Crystal  Symmetry  Method  Result
BaAlGe (barium aluminum germanide)  P-6m2  DFT-r2SCAN  unscreened free-electron (Drude) plasma energy 3.41 eV; lowest bare plasma energy over all polarisations 2.44 eV; energy of the lowest-lying plasmon 11.24 eV; interband absorption onset energy 0.72 eV; solar-weighted absorptance of an optically thick sample 60 %; luminous transmittance of a 10 nm thick film 32 %
ZrPdGe (zirconium palladium germanide)  Pnma  DFT-r2SCAN  Drude plasma frequency 0.94 eV; Fermi velocity vF (rms) 3.25 ×10⁵ m/s; ρ0λ product 183 ×10⁻¹⁶ Ω m²; smallest principal plasma frequency 0.83 eV; maximum Drude plasma frequency 1.11 eV; ρλ along the most favorable axis 130 ×10⁻¹⁶ Ω m²